Calculated properties

- InP, +1.5% uniaxial strain along [110], other dimensions held: GFN1-xTB (tight binding) energy difference ΔE with respect to the unstrained lattice 1.971 meV per atom, axial stress under uniaxial loading (tensile positive) 1.566 GPa
- IrNiCu2 (Pmm2): MACE-MPA-0 (machine-learned potential) B0 172 GPa
- rhombohedral Co3GeSnS2 (R-3m), -1% biaxial strain in the (0001) plane: GGA-PBEsol out-of-plane strain ε⊥ for the (0001) orientation 0.737 %
- anti-NiAs-type NbN: GGA-PBE E_form -0.98 eV/atom; vs expt.: NbN (phase not stated): formation enthalpy -236.4 kJ/mol (298.15 K)
- tetragonal RbKNb2O6 (P4/mmm), -1.6% uniaxial strain along [001]: SevenNet-l3i5 (machine-learned potential) mean atomic volume 13.4 Å^3/atom
- monoclinic GeSn3Si2N8 (C2), +1.5% biaxial strain in the (001) plane: GGA-PBEsol calculated band gap 0.99 eV
- orthorhombic PtAgCuAl (Pmmm): PET-MAD-S 1.6 (machine-learned potential) min. optical phonon freq. at Γ (imag. as negative) 86.98 cm-1
- rhombohedral GeSi2N4 (R3m), -1.5% uniaxial strain along [0001]: GFN1-xTB (tight binding) mean atomic volume 9.4 Å^3/atom
- CdI2, two-dimensional crystal, +1.5% biaxial strain in its plane: PBEsol+D3 (remark: without LO-TO splitting) top zone-centre optical mode 158 cm-1
- cubic W3Ag (Pm-3m): GGA-PBE mean atomic volume 16.1 Å^3/atom
- tetragonal W2MoO9 (P4/mmm), at 10 GPa: GGA-PBE mean atomic volume 13.5 Å^3/atom
- orthorhombic Sr2SnS4 (Ama2): rSCAN calculated band gap 2.88 eV